First-principles data

compound & space group & system & theory & remark & result \\
\hline
gaseous SeMe(NEt2) & - & name: (diethylamido)(methyl)selenium & binary-encounter-Bethe (BEB) theory on G0W0 levels//ωB97X-D3(BJ) & not checked against measurements & electron energy E_max at peak ionization cross section 69 eV \\
InGaZnO4 & P2/m & hafnium on the indium site next to a gallium monovacancy, with an ordered cation distribution, In sublattice site surrounded by 6 O at 2.19 Å on average, net spin moment 2 μB when the charge is 0 and 1 μB when it is -1 & HISS & one charge is never the lowest (negative U); such values missed their lab check & vertical transition energy for radiative electron capture, initial charge state 0 0.96 eV; vertical optical ionization energy, electron to the conduction band, initial charge state -1 3.58 eV; vertical transition energy for radiative hole capture, initial charge state -1 0.46 eV; vertical photoionization energy for hole emission from charge state 0 3.08 eV \\